Simulation summary

| Compound | Symmetry | System | Method | Remark | Cell length c [Å] |
|---|---|---|---|---|---|
| NiAuMgZn | P4/mmm | 2 + 2 superlattice | GGA-PBE | doubtful | 14.39 |
| ordered Sc0.5In0.5N | P3m1, No. 156 | superlattice, 3/3 stacking | GGA-PBEsol | doubtful | 15.29 |
| Hf3Zr3C2N2 | R3, No. 146 | superlattice, 1/1 stacking | GGA-PBEsol | doubtful | 15.70 |
| Ba2F2IBr | P4mm, No. 99 | superlattice, 1/1 stacking | GGA-PBE | doubtful | 8.235 |